Benchmark for Eu2GeS4 (P21)

Density
- expt.: 4.889 g/cm³ (α, monoclinic, 298 K, calculated from X-ray cell)
- calculated, PBE: 4.8 g/cm³
- calculated, r2SCAN: 4.87 g/cm³
- calculated, r2SCAN+rVV10: 5 g/cm³